DFT results

Within r²SCAN, Sc3Ru3Ga2B (P-62m) is found to have a formation energy from the elements of -0.70 eV per atom.